an extra Be atom in porous organosilicate glass (SiCOH) with two methyl groups to three Si, charge 0, mean over cells by r2SCAN (remark: the glass is a bond-switching model; a saddle is unconfirmed) → Bader charge on the beryllium (Be) atom at the migration transition state 1.72 e, net spin moment at the migration saddle point 0.0 Bohr magnetons, distance between Be and the closest neighboring atom in the activated state of migration 1.38 Å, strain energy of the glass at the transition state of migration 7.92 eV
TiSi in Pnma, Be on Ti's site by r2SCAN → Bader charge on Be 1.40 e, local magnetic moment on Be 0 Bohr magnetons, defect relaxation volume 0.4 Å³, minimum Be-Si distance 2.24 Å, minimum Be-Ti distance 2.52 Å